Calculations on Sb substituting for S (site 2 of 2) in Cd4S3Te in P-4m2 (1 in 12) with M08-SO yield a calculated energy gap between occupied and unoccupied states of 0.000 eV.
Calculations on a neutral nickel-site vacancy (site 2 of 2) in MnNi$_6$Zn in P$\bar{6}$m2, #187 (24-atom host supercell) with DFT (r2SCAN) yield a D(E) averaged from about 0.4 eV below to about 0.4 eV above E$_F$ of 0.773 states/eV per atom, a spin polarization ratio near the Fermi energy of -48.89 %, a M$_{tot}$ per cell of 20.63 Bohr magnetons and a largest on-site spin moment of 3.732 Bohr magnetons.
Calculations on the (001) facet of MnFe$_2$ in Fmmm, #69 (film thickness 6.0 Å) with DFT (PBEsol) yield a calculated band gap of 0.00 eV.
Calculations on Cl substituting for Se (3-fold site) in Cs2BaCd2Se4 in C2/m (1 in 12) with r²SCAN+D4 (remark: doubtful: it includes the strain energy of another functional's geometry) yield a ΔE$_{sub}$ of 0.20 eV.
Calculations on Pb$_2$Cd$_6$Se$_4$TeS$_3$ in Fmm2, #42 with hybrid DFT (HSE06) yield a formation energy per atom of -0.61 eV per atom.
Calculations on Ni$_2$AgAl$_3$ in P3m1, #156 with PET-OMat-S (machine-learned potential) (remark: without LO-TO splitting) yield a highest-frequency Γ mode without LO–TO splitting of 366 cm-1.
With vdW-DF-cx, we obtain for the (110) surface of Sn2HgS3 in I4/mmm (11.5 Å film) an electron affinity of 4.04 eV.
Calculations on the (010) surface of BiInSe3 in Pnma (8.2 Å film) with hybrid DFT (HSE06) yield a surface energy γ of 0.23 J/m^2.
Calculations on a (100)-cut slab of AuCu$_2$In$_4$ (thickness t ≈ 11 Å (ordered-cell indices), Sn substitution at the outermost In sites) with DFT (PBEsol) yield an E$_{vac}$ − E$_F$ of 4.42 eV.
Calculations on Ag2CuAl2 in Imm2 with SCAN+rVV10 yield a D(E) averaged from about 0.2 eV below to about 0.2 eV above E$_F$ of 0.289 states/eV per atom.
Calculations on the (100) facet of Cs$_2$MoOBr$_5$ in I4mm, #107 (film thickness 11.2 Å) with hybrid DFT (HSE06) yield a calculated band gap of 2.37 eV.
Calculations on NiPt2AgCu4 in Pmm2 with DFT (r2SCAN) yield a mean Pt–neighbor distance (12 nearest neighbors) of 2.666 Å.
Calculations on hydrogen on the nitrogen site (site 6 of 6) in HfZr$_4$NbN$_6$ in P3m1, #156 (1/18 substitution) with TM yield a D(E) averaged from about 0.4 eV below to about 0.4 eV above E$_F$ of 0.319 states/eV per atom.
With DFT (PBEsol), we obtain for cadmium on the indium site in InGa$_3$ in P4mm, #99 (1/8 substitution) a lattice constant a of 4.104 Å, a lattice constant c of 4.681 Å, an average distance from the dopant site to its 12 nearest neighbors of 2.999 Å and a relative change in mean atomic volume of -0.617 %.
With DFT (r2SCAN), we obtain for Au$_8$CuIn$_2$ in Immm, #71 a lattice constant a of 3.918 Å, a unit-cell edge length b of 8.487 Å, a lattice constant c of 12.19 Å, a ρ$_{calc}$ of 15.31 g/cm³, an avg. NN distance r$_{NN}$ of 2.809 Å and a minimum nearest-neighbour distance of 2.760 Å.
With DFT (LDA), we obtain for Ti$_6$W$_3$Co$_2$Ni in Cmmm, #65 (remark: doubtful: it includes the strain energy of another functional's geometry) a Ti$_2$WCo–Ti$_2$WNi mixing energy (P4/mmm endmembers as reference) of -8.568 meV atom⁻¹.